At the rev-vdW-DF2 level, HI adsorbed on Mo(110) precovered with 10.7 F per nm² (1.12 nm² cell) (remark: an adsorbed state may be short-lived; the layer has a lower arrangement that the search missed) shows a minimum adsorbate–surface I–Mo distance of 2.98 Å and an adsorbate I–H bond length of 1.64 Å.